DFT results

Ba3Pb2SbO9 (P-1) was studied in r²SCAN, where its states at the Fermi level per eV per atom of its element (Ba 5d) equals 0.005, its states at the Fermi level per eV per atom of its element (Pb 6s) equals 0.21, its states at the Fermi level per eV per atom of its element (Pb 6p) equals 0.017, its states at the Fermi level per eV per atom of its element (Sb 5s) equals 0.033, its states at the Fermi level per eV per atom of its element (Sb 5p) equals 0.042 and its states at the Fermi level per eV per atom of its element (O 2p) equals 0.065.
NiCr3(PO4)4 (Pm) was studied in HSE, where its sizes of the largest moments within atomic spheres (Cr) equals 2.42 μB and its sizes of the largest moments within atomic spheres (Ni) equals 1.70 μB.